BePb2Zn2Te5 (space group R3m)
functional: PBEsol
remark: without LO-TO splitting
top zone-centre optical mode: 423 1/cm

MgZn₇Ge₄ (space group P-43m, no. 215)
functional: HSE06
formation energy from the elements: 0.0 eV/atom

InGaO₃ II, sheared by +1.5% between the [0001] and [11-20] axes
functional: r2SCAN
mean nearest-neighbor separation: 1.986 Å
smallest first-neighbour distance of gallium: 1.917 Å
first-shell Ga bond distance (max.): 1.958 Å

Al₂BSb₃ (space group I-4m2, no. 119)
functional: PBEsol
remark: without LO-TO splitting
top zone-centre optical mode: 498 1/cm

AlGa₂NAs₂ (space group Imm2, no. 44), uniaxial [100] strain of +2.25%
functional: PBEsol
min. optical phonon freq. at Γ (imag. as negative): 65.20 1/cm

CdIn2SiAsP3 (space group Cm)
functional: PET-OMAD-S (machine-learned potential)
formation energy from the elements: -0.2 eV/atom

CdZn₄O₅ (space group R3m, no. 160), +1% biaxial strain parallel to (0001)
functional: PBEsol
min. optical phonon freq. at Γ (imag. as negative): 37.91 1/cm

PbTe₃ (space group P4/mmm, no. 123), constrained to the SnTe₃ lattice
functional: r2SCAN
mean nearest-neighbor separation: 3.166 Å
⟨d⟩ from the Pb site to its 6 NNs: 3.186 Å

NbRhIr₂ (space group P4/mmm, no. 123), constrained to the NbRhCo₂ lattice
functional: HSE06
remark: without LO-TO splitting
top zone-centre optical mode: 299 1/cm

NaBC (space group P6₃/mmc, no. 194), +1.5% biaxial strain parallel to (0001)
functional: PET-OMat-S (machine-learned potential)
E(ε) − E(0): 7.038 meV per atom
mean biaxial stress (tension positive): 7.569 GPa

Ag₂AsGaO₄ (space group P-3m1, no. 164), constrained to the Ag₂InGaO₄ lattice
functional: PBEsol
min. optical phonon freq. at Γ (imag. as negative): -125.5 1/cm

MgCd2HgS4 (space group Pm)
functional: MS-PBEl
formation energy from the elements: -0.7 eV/atom

LaNaOTe (space group P4/nmm, no. 129)
functional: BEEF-vdW
theoretical band-gap energy: 2.3 eV

CaPbMo₂O₈ (space group I-4, no. 82)
functional: LDA
formation energy from the elements: -2.5 eV/atom

LaNiAl₄Ge₂ (space group R-3m, no. 166)
functional: HSE06
cell volume per atom: 19 Å3/atom

Ti2AgAl3 (space group Cmmm), +1.5% biaxial strain in the (010) plane
functional: TM
cell volume per atom: 16 Å3/atom